r²SCAN+rVV10 run on In2SnSe in R3m, no. 160, (11-23)-oriented surface finished: surface energy per unit area = 0.40 J m⁻²
r²SCAN run on ZrN in P6_3/mmc, no. 194, (20-21)-oriented surface finished: surface energy per unit area = 2.23 J m⁻²
r²SCAN run on Ta9Ir2Cu in P-3c1, no. 165, (10-10)-oriented surface finished: surface energy per unit area = 2.86 J m⁻²
r²SCAN run on ZrTi3Cr2Mn6 in P3m1, no. 156, (10-11)-oriented surface finished: surface energy per unit area = 2.13 J m⁻²
r²SCAN run on SrMnO2 in Pna2_1, no. 33, (110)-oriented surface finished: surface energy per unit area = 0.81 J m⁻²
r²SCAN+rVV10 run on Cs8MoAs14O4 in C2, no. 5, (110)-oriented surface finished: surface energy per unit area = 0.19 J m⁻²
PBEsol run on Sc3HfIrPt3BiSb3 in R3m, no. 160, (01-12)-oriented surface (remark: may be polar) finished: surface energy per unit area = 1.47 J m⁻²
PBEsol run on YFe in Pnma, (001) surface, no spin finished: surface energy per unit area = 1.57 J m⁻²